Calculated properties

With ωB97M-V//ωB97X-D3(BJ), we obtain for the encounter complex for gas-phase conversion of WH3Cl2 and BH3 into WH4Cl and BH2Cl by ligand exchange (spin doublet) (remark: not checked against measurements; a structure keeps a stray imaginary mode; strong spin-orbit coupling is left out) an enthalpy minus the summed enthalpies of the isolated reactants, all at 298 K of -144.1 kJ/mol. With optB88-vdW//rev-vdW-DF2, we obtain for the elementary step AlH(CH3)2* → AlH(CH3)* + CH3* on the Al-terminated θ-CuAl2(001) slab bearing 2.2 OCH(CH3)CH2N(CH3)2 groups per nm² (1.83 nm² cell, dmap: 1-dimethylamino-2-propoxide) (remark: this method puts whole depositions too far uphill; the layer rearranges into a higher form than its reference, and a lower one may exist; the surface itself rearranges) a reaction energy for separately adsorbed reactants and products of -0.16 eV. Calculations on OH adsorbed on the Al-terminated NiAl(100) surface with RPBE//rev-vdW-DF2 (remark: the same calculation in rev-vdW-DF2 missed its lab check) yield a formation energy relative to H2O(g) and H2(g) of -1.51 eV. With r2SCAN+rVV10, we obtain for Ga-substituted polar orthorhombic Hf0.25Zr0.75O2 with Ga on 12.5% of cation sites and 3.12% of the O sites vacant to compensate it (σ = 0, single SQS configuration, Zr21Hf7Ga4O62) (remark: not checked against measurements; the polar phase is strongly distorted; uncertain, as one strain is very soft) a Hill-averaged bulk modulus of 188 GPa and an isotropic aggregate shear modulus, (G_V + G_R)/2 of 80 GPa. Calculations on one H2 molecule in MgAl2O4 with an amorphous structure with PBE0-D3(BJ) on r2SCAN+rVV10 geometries (remark: not checked against measurements; a learned potential made the glass) yield an incorporation energy at the lowest-energy site (relative to the isolated gas species, negative if bound, median of 5 supercells) of 0.07 eV. With rev-vdW-DF2//r2SCAN+rVV10, we obtain for the removal of one surface atom as SiCl3(g) on 4H-SiC(11-20) + 14.9 HCl/nm² (adsorbed on the bare surface) (simulation cell with a 1.07 nm² cross-section parallel to the surface) (remark: not checked against measurements; a rebuilt layer, which a real surface needn't reach; an upper bound) a removal energy of the most easily removed site found, with surface species providing any ligands of 3.18 eV. Calculations on one nitrogen atom captured by a single vacancy in Ta (space group Im-3m, No. 229) (exposed to NH3 and H2 at 1 bar each, equilibrium vacancy population, compound formation suppressed) with RPBE on rescaled r2SCAN geometries (remark: not checked against measurements) yield a log₁₀ solubility of N (N/host atomic ratio) at 100 °C of -9.7 and a log₁₀ solubility of N (N/host atomic ratio) at 400 °C of -4.2. With HSE06 ΔSCF on r2SCAN+rVV10 geometries, we obtain for an N atom (in C2H6N; bonded to 2 C, and to Ga of the surface) of reacted SiH(NMe2)3 (split into C4H13N2Si (on Ga and N) and C2H6N (on Ga)) on bare GaN(10-10) (coverage 1.01 per nm²) (remark: its lab check passed, but had no case like this; other products may be lower) a N 1s core ionization energy (relative to the vacuum level of the surface with no adsorbate, calibrated using one experimental peak) of 402.59 eV and a XPS chemical shift of N 1s from the substrate component of 0.80 eV. Calculations on Ge segregant at the Σ11 (113)[1-10] STGB in fcc Rh (most stable site, solute coverage of 1 atom per 0.84 nm²) with r2SCAN meta-GGA yield a smallest Ge-Rh spacing around the Ge solute of 2.47 angstrom, a QTAIM charge of the Ge solute of 0.47 e and a V_Voronoi of the Ge solute of 13.9 Å³. With optB86b-vdW on r2SCAN geometries, we obtain for Rh dissolved in NbC (space group Fm-3m, No. 225) (rich limits from the elemental reference phases or the onset of spontaneous vacancy formation, neglecting secondary compound phases) (remark: not checked against measurements; this route is in doubt) an equilibrium activation energy for diffusion by the interstitial mechanism, relative to its most stable site (Nb-rich limit) of 6.33 eV and an equilibrium activation energy for diffusion by the interstitial mechanism, relative to its most stable site (C-rich limit) of 6.45 eV. With DD-r2SCAN, we obtain for a complex of Si-site P and the H interstitial (P_Si–H_i) in ZrSiO4 (space group I41/amd, No. 141) (lowest-energy configuration for each charge state) (remark: the pair may not be bound; not checked against measurements) a charge-state transition level (2+/0) referenced to the VBM of 5.02 eV, a pressure derivative of the (+2/0) level position above the valence-band maximum of -3 meV/GPa and a d(E_C − E_T)/dp, +2/0 level of 30 meV/GPa. Calculations on N on Ge's site next to interstitial O in diamond-cubic Ge (space group Fd-3m) (at the measured lattice, charge 0, spin 1/2, about C1 symmetry, nucleus: Ge with 4 Ge at 2.45 Å, 4.03 Å from the atom with the most spin, the lower in isotropic coupling's size of 2 such) with DD-PBE0 on HSE06 geometries yield a Voronoi atomic spin population ρ of 0.037 electrons. Calculations on a Ga atom (neighbours O at 1.84, 1.87, 1.88 and 1.88 Å; nearest metal Zn at 2.87 Å; 2.49 Å from the defect) at interstitial H (charge +1; as a hydroxyl; nearest metals Zn at 2.3 Å, Zn at 2.4 Å, Ga at 2.5 Å, Zn at 2.8 Å and Zn at 3.0 Å) in non-crystalline Ga-Zn oxide of metal composition Ga:Zn = 1:2 with r2SCAN meta-GGA (remark: such values missed their lab check; a learned potential made the glass; the sign means little, as η is near 1) yield a ⁷¹Ga NMR quadrupolar coupling parameter C_Q of -13.0 MHz and an electric field gradient asymmetry parameter of 0.99. With PBEsol ΔSCF on r2SCAN+rVV10 geometries, we obtain for a surface Hf atom (bonded to 3 O and 5 F, and to N of the adsorbate; 1.6 Å below the adsorbate-free surface's top heavy atom) beside intact adsorbed Zr(NMe2)4 on fluorinated monoclinic HfO2(-111) surface (18.3 F/nm²) (coverage 0.76 × 10¹⁴ cm⁻²) (remark: its lab check passed, but had no case like this; the surface is metastable, as it has a lower form; its calibration, in a metal, may not carry over; a bond of the surface opens; less sure, as electrons probably drifted into a level that the hole pulls down; less sure for a transition metal in a compound) a Hf 4f7/2 core ionization energy (relative to the vacuum level of the surface with no adsorbate, calibrated using one experimental peak) of 24.40 eV. With HSE06 hybrid DFT, we obtain for a complex of Zr-site Ti and an O self-interstitial (Ti_Zr–O_i) in monoclinic ZrO2 (charge -1, spin 1/2, about C1 symmetry, nucleus: O with 3 Zr at 2.06 to 2.12 Å, 4.46 Å from the atom with the most spin) (remark: this charge is never the stable one) an atomic p spin population ρ_p (PAW sphere) of 0.015 electrons. With PBEsol on HSE06 geometries, we obtain for a complex of B-site Si and a vacancy on the N sublattice (Si_B–V_N) in zinc blende BN (charge +1, spin 1/2, about Cs symmetry, nucleus: Si with 3 N at 1.76 to 1.81 Å, part of the defect, 2.27 Å from the atom with the most spin) a Voronoi atomic spin population ρ of 0.169 electrons. Calculations on SiH2I2 adsorbed on the Si-terminated NbSi2(10-12) surface pre-covered by 9.1 Cl nm⁻² (1.53 nm² of surface per periodic cell) with RPBE//rev-vdW-DF2 (remark: the same calculation in rev-vdW-DF2 missed its lab check on clean surfaces; the surface itself rearranges; the layer rearranges into a lower form than its reference; it may split as it lands; the layer has a lower arrangement that the search missed; the search may have missed a lower arrangement of the layer; may include a further rebuilding of the surface) yield an energy of adsorption (negative = exothermic) of 0.27 eV. With DFT (PBEsol), we obtain for Co (space group P63/mmc, No. 194) ((0001)[1-100] shear at a constant hydrostatic pressure of 4 GPa, other stress components relaxed, stress and strain relative to the hydrostatic state) a strain enthalpy ΔH at shear strain γ = 1.4% of 0.7 meV atom⁻¹, a strain enthalpy ΔH at shear strain γ = 3.5% of 4.6 meV atom⁻¹, a strain enthalpy ΔH at shear strain γ = 7% of 17.6 meV atom⁻¹, a strain enthalpy ΔH at shear strain γ = 8.8% of 26.5 meV atom⁻¹, a strain enthalpy ΔH at shear strain γ = 9.5% of 30.4 meV atom⁻¹ and a strain enthalpy ΔH at shear strain γ = 10.5% of 35.9 meV atom⁻¹. Calculations on the reaction OH(surface) + HCl(g) → Cl(surface) + H2O(g) on reconstructed hydroxylated tetragonal SrTiO3(001) with SrO termination, μ2-OH bridging two Sr plus lattice OH, after substitution of 6.6 OH/nm² by Cl (simulation cell with a 1.21 nm² cross-section parallel to the surface) with r2SCAN+rVV10 (remark: not checked against measurements; a rebuilt layer, which a real surface needn't reach) yield a cumulative average reaction energy up to this coverage, starting from zero of -0.70 eV and a mean differential reaction energy over the coverage step from 5.0 per nm² to this coverage of -0.45 eV. Calculations on Hf on Ga's site next to a vacancy of Ga in β-Ga2O3 (space group C2/m) (charge -2, on the Ga site with 4 O at 1.84 to 1.87 Å, atom: O with 2 Ga at 1.95 to 1.96 Å and 1 Hf at 2.04 Å, 2.0 Å from the defect) with r2SCAN ΔSCF (remark: such values missed their lab check) yield an O 1s binding energy shift with respect to the corresponding site in the pristine bulk of -1.17 eV, a ΔE_B(O 1s) relative to the perfect-crystal O site average of -1.40 eV, an initial-state O 1s binding-energy shift with respect to the corresponding site in the pristine crystal of -1.11 eV and a core-hole screening component of the oxygen 1s XPS chemical shift vs. the same crystallographic site in the defect-free crystal of -0.06 eV. With G0W0 from r2SCAN + r2SCAN relaxation energies, we obtain for Al-site Ir (Ir_Al) in Al3InP4 (space group P-43m, No. 215) (ordered phase of the alloy) (remark: spin-orbit coupling matters here, and is left out; less sure for a partly filled d or f shell; the host's gap may be too narrow; a doubtful quasiparticle; not converged with the cell's size; not checked against measurements) a charge-state transition level (1+/0) referenced to the VBM of 1.04 eV. With HSE06-D3(BJ)//r2SCAN+rVV10 with a ωB97M-V cluster correction, we obtain for the etch step (*CH2)SiF3 + HF(g) → *CH3 + SiF4(g) (HF breaking the last Si-C back bond) on α-cristobalite SiO2(101) with 4.9 single silanols per nm² (1.63 nm² cell) (remark: not checked against measurements) an E_ads of the reactant (negative if bound) of -0.58 eV, an E_rxn (non-interacting products minus non-interacting reactants) of -1.00 eV, an E(adsorbed products) − E(separated reactants) of -1.21 eV and a desorption energy of the gas-phase product of 0.21 eV. Calculations on zinc blende ZnO with Na on 4.17% of the cation sites and compensating vacancies on 2.08% of the O sites (stress-free, one quasi-random Zn46Na2O47 cell) with r2SCAN+rVV10 yield a mean net Bader charge of Zn of 1.27 e, a mean net Bader charge of Na of 0.86 e and a mean net Bader charge of O of -1.28 e. With r2SCAN+rVV10, we obtain for zincblende AlN with 16.7% Fe cation substitution (σ = 0, single SQS configuration, Al40Fe8N48) (remark: an electronic state is unsure) an effective CN of Al of 4.0, a mean bond length at Al sites of 1.891 angstrom, an effective CN of Fe of 4.0, a mean bond length at Fe sites of 1.963 angstrom, an effective CN of N of 4.0 and a mean bond length at N sites of 1.901 angstrom. With harmonic transition-state theory on optB88-vdW//rev-vdW-DF2, we obtain for the reaction Al(EtCp)(CH3)* → Al(CH3)* + (EtCp)* on Al/Ir-terminated IrAl(110) (remark: the same calculation in rev-vdW-DF2 missed its lab check on barriers; an adsorbate's ring lies on the surface, and has nearly left its metal) a log10(k_f/s⁻¹) at 200 °C of 10.5, a log10(k_f/s⁻¹) at 300 °C of 10.9 and a log10(k_f/s⁻¹) at 400 °C of 11.2. With PW6B95-D3(BJ)//ωB97X-D3(BJ), we obtain for the protonolysis reaction Al(CH3)(NH2)2(g) + NH3(g) → Al(NH2)3(g) + CH4(g) (remark: the same calculation in ωB97M-V missed its lab check on activation energies) an enthalpy of activation at 298 K (singlet pathway, from separated reactants) of 47.6 kJ/mol. Calculations on Sb-doped ZnTe (F-43m, 5.6×10²⁰ cm⁻³, 3.12% of Te sites substituted) (regular array of uncharged dopant atoms, r2SCAN+rVV10-optimized cell of the undoped host, spin-orbit effects omitted) with r2SCAN meta-GGA (remark: not checked against measurements) yield a Fermi velocity relative to that of the undoped band, corrected for supercell zone folding of 0.99, a Bloch spectral weight of the unfolded band at the Fermi level E_F of 75 %, a Sb band character at E_F of 14 % and a contribution of the replaced host atom to the band at the Fermi surface before doping of 2.6 %. Calculations on a complex of Ga-site B and a Ga-on-As antisite (B_Ga–Ga_As) in GaAs (charge -1, spin 1/2, about Cs symmetry, nucleus: B with 1 Ga at 2.12 Å and 3 As at 2.15 Å, part of the defect, 2.12 Å from the atom with the most spin) with DD-PBE0 on HSE06 geometries yield a ¹¹B isotropic HFCC of -7.59 MHz, an axial part b of the boron-11 hyperfine tensor (where A∥ = a + 2b) of -0.21 MHz, a C_Q(¹¹B) of -1.23 MHz and a Voronoi atomic spin population ρ of -0.001 electrons. Calculations on the reaction O-H* + SiH3(NiPr2) → O-SiH3* + HNiPr2 (first ligand exchange) on Si0.5Ge0.5(100) with OH-terminated Si and H-terminated Ge on every dimer, on alternate sides of the row (cell cross-section 1.22 nm² parallel to the surface) with RPBE//r2SCAN+rVV10 (remark: r2SCAN+rVV10 missed its lab check on barriers; one random arrangement of the alloy) yield a ΔE‡ (from the adsorbed state) of 0.30 eV, an E_TS relative to separated reactants of 0.68 eV, an E_a,rev (from adsorbed products) of 1.00 eV and an overall energy barrier including desorption (largest rise from any state to a later one) of 0.68 eV. With r2SCAN meta-GGA, we obtain for a Ga atom (neighbours O at 1.83, 1.90, 1.91 and 1.94 Å; H at 1.74 Å; nearest metal In at 3.08 Å; 1.74 Å from the defect) at an O vacancy holding one H (charge +1; as H on metal; the missing O was bonded to 2 In and 2 Ga; nearest metals In at 2.1 Å, Ga at 2.2 Å, Ga at 2.4 Å, In at 2.5 Å and Zn at 2.9 Å) in amorphous In-Ga-Zn oxide (In:Ga:Zn = 2:3:1) (remark: such values missed their lab check; a learned potential made the glass) a ⁷¹Ga NMR quadrupolar coupling parameter C_Q of 22.8 MHz and an electric field gradient asymmetry parameter of 0.23. Calculations on the reaction CH3C(C)CH* → CH3CC* + CH* on Al/Ru-terminated RuAl(110) with r2SCAN+rVV10//rev-vdW-DF2 (remark: the same calculation in rev-vdW-DF2 missed its lab check; the slab's lower magnetic state isn't used) yield an activation energy from the adsorbed reactant of 0.74 eV. Calculations on an Co atom inserted into amorphous Zn2SiO4 (total cell charge -1, mean over cells of the lowest-energy site) with r2SCAN meta-GGA (remark: a learned potential made the glass) yield an electrons lost by Co according to Bader charge analysis of 0.71 e and a total spin moment M_tot of 2 μ_B.